Calculated properties

With r²SCAN on HSE06 geometries, we obtain for Ca on Al's site next to Si on Al's site in wurtzite AlN (space group P63mc) (charge +1, spin 1/2, about C1 symmetry) a total spin-up minus spin-down population of the Al atoms of -0.01 electrons, a total spin-up minus spin-down population of the Ca atoms of 0.05 electrons, a total spin-up minus spin-down population of the N atoms of 0.96 electrons and a total spin-up minus spin-down population of the Si atoms of 0.00 electrons.